Simulation summary

We ran GGA-PBEsol on hexagonal N1 Zr1 [P6_3/mmc] and found that its E_f is -1.60 eV atom⁻¹. Measurements on N1 Zr1 (Fm-3m) find a formation enthalpy of -368.4 kJ/mol (298 K). When orthorhombic Ni1 Si1 [Pmmn] is calculated with GGA-PBEsol, the electronic density of states near the Fermi level (within about 0.2 eV) is 0.279 states/eV per atom and the mean magnitude of the group velocity on the Fermi surface is 5.866 10⁵ m/s. We ran DFT-LDA on Hg2Zn2Se2TeS [R3m] (remark: doubtful: the cell and its end members may not have kept one structure) and found that its energy relative to the composition-weighted average of HgZnSeTe and HgZnSeS in their R3m forms is 20.45 meV/atom. We ran PET-OMat-S (machine-learned potential) on NaI [F-43m] and found that its bulk modulus B0 is 11 GPa. In experiments on NaI (Fm-3m), the bulk modulus is 15.1 GPa (piston volume). We ran PW91 on the (1 0 0) surface plane of monoclinic C1 N5 Zr6 [C2/m] (9.7 Å film) and found that its WF is 2.15 eV. We ran r2SCAN+rVV10 on a nanosheet of monoclinic ordered In0.25Ga0.75Se [Cm] (2 layers) (remark: doubtful) and found that its IP is 5.67 eV. When ScInO3 [R32] is calculated with r²SCAN, the E_f is -2.81 eV atom⁻¹. When a nanosheet of monoclinic ordered Hf0.5Zr0.5S3 [Pm] (1 layer) is calculated with PBE+D3(BJ), the avg. NN distance rNN is 2.344 Å, the geometric thickness (center to center of the outermost atoms) is 5.891 Å, the lattice parameter along the a axis is 3.593 Å and the unit-cell parameter b is 5.076 Å. When monoclinic ordered Hf0.75Zr0.25N [C2/m] is calculated with PET-OMat-S (machine-learned potential) (remark: without LO-TO splitting), the highest-frequency Γ mode without LO–TO splitting is 504 1/cm. When monoclinic ordered Hf0.5Zr0.5O2 [P2_1] is calculated with PBE0@PBE, the calculated lowest direct band-gap energy E_dir is 6.485 eV. When Hg4ZnTe5 [Cm] is calculated with PBEsol+D3(BJ), the calculated energy separation between the highest filled and lowest empty states is 0.000 eV. When a nanosheet of tetragonal Cl1 Fe2 P1 [P4mm] (3 layers) is calculated with rev-vdW-DF2 (remark: doubtful), the cleavage energy Ecl is 0.46 J m-2. We ran DFT-LDA on Mg substituting for Be in Be3P2 [Ia-3] (1 in 24) (remark: doubtful: it includes the strain energy of another functional's geometry) and found that its energy of substitution is -0.08 eV. When the (0 1 0) surface plane of monoclinic C1 Ge3 Si3 Sn1 [Cm] (9.6 Å film) is calculated with GGA-PBEsol, the avg. NN distance rNN is 2.167 Å, the z_max − z_min of the slab's atomic positions is 8.675 Å and the smallest interatomic separation is 1.784 Å. We ran r²SCAN on the (0 1 0) surface plane of orthorhombic O2 Ti1 [Pnma] (9.4 Å film) and found that its IP is 7.68 eV. As measured, O2 Ti1 (anatase, I41/amd) has an ionisation energy of 7.3 eV (valence band maximum relative to vacuum). When the (11-20) surface plane of rhombohedral Eu1 Gd1 O2 [R3m] (5.7 Å film) is calculated with MACE-MPA-0 (machine-learned potential), the surface energy γ is 0.64 J m-2. When the (1 0 0) surface plane of tetragonal Ga3 Zr1 [I4/mmm] (3.9 Å film) is calculated with vdW-DF-cx, the WF is 4.05 eV. When rhombohedral ordered LiTa0.5Nb0.5O3 [R3] is calculated with DFT-LDA, the energy relative to the composition-weighted average of LiTaO3 and LiNbO3 in their R3c forms is 1.182 meV/atom. When the (0001) surface plane of alpha-quartz SiO2 [P3_221] (16.3 Å film) is calculated with r²SCAN, the IP is 8.71 eV. When SiO2 (amorphous) is measured, the ionisation energy is 9.4 eV. We ran r²SCAN on a (001)-oriented slab of N5 Ta3 (about 10 Å thick, with Sb for the outermost Ta) and found that its calculated energy band gap is 0.78 eV. We ran GGA-PBE on orthorhombic Ni3 Pt1 Si4 [Pmc2_1] and found that its electronic density of states near the Fermi level (within about 0.4 eV) is 0.289 states/eV per atom. We ran r²SCAN on the (0 1 0) surface plane of monoclinic Al1 Cu3 In2 O6 [C2/m] (14.2 Å film) and found that its electron affinity χ is 3.55 eV. We ran RPBE on an In_Sn center in tetragonal Cl5 K1 Sn2 [I4/mcm] (25% In) and found that its net spin magnetisation per cell is 1 μB and its maximum spin magnetic moment on a single atom is 0.399 μB. When a nanosheet of triclinic Ga1 In2 Se3 [P1] (1 layer) is calculated with PBE+D3(BJ), the E_f is -0.44 eV atom⁻¹.